Simulation summary

* Fr2AuO2 in I4/mmm, No. 139: HSE size of the largest magnetic moment inside any oxygen atomic sphere 0.35 Bohr magnetons, size of the largest magnetic moment inside any gold atomic sphere 0.23 Bohr magnetons
* Na3LiMo2O8·6H2O in R3c, No. 161: r²SCAN absolute value of eQV_zz/h at the lithium nucleus 0.016 MHz, maximum lithium nuclear quadrupole resonance (NQR) frequency 0.008 MHz
* LaScNi2As2 in P-3m1, No. 164: r²SCAN absolute value of eQV_zz/h at the scandium nucleus 0.891 MHz, maximum scandium nuclear quadrupole resonance (NQR) frequency 0.191 MHz, zz component of the Ni electric-field-gradient tensor in its principal axis system 4.86 ×10²¹ V/m², nickel electric field gradient (EFG) asymmetry parameter 0.00, absolute value of eQV_zz/h at the nickel nucleus 19.0 MHz, maximum nickel nuclear quadrupole resonance (NQR) frequency 9.51 MHz
* Li2ScInS4 in P2/m, No. 10: r2SCAN shifted to the HSE06 gap n(0) 2.48, optical dielectric constant 6.14, refractive index n (λ = 589 nm) 2.65, static electronic birefringence 0.126, Δn(589 nm) 0.180, photon energy at which the direct absorption coefficient reaches 1 μm⁻¹ 2.88 eV
* Y3MgAl2 in P4/mmm, No. 123: r²SCAN average Bader volume per Y atom 19.3 Å^3, average Bader volume per Mg atom 25.4 Å^3, average Bader volume per Al atom 32.4 Å^3
* Sr2AuGe in P4/mmm, No. 123: r²SCAN E_f -0.67 eV per atom
* AuInO2 in R-3m, No. 166: r²SCAN effective mass of electrons 0.41 mₑ
* NbIrP in Pnma, No. 62: r²SCAN DOS(E_F) 0.32 per eV per atom